Simulation summary

ordered Cs₀.₅Rb₀.₅KAuBi in Pm by AM05 (remark: doubtful: it includes the strain energy of another functional's geometry) -> energy of mixing from CsK3Au2Bi2 and CsRb3Au2Bi2 in the Pm structure 4.764 meV/atom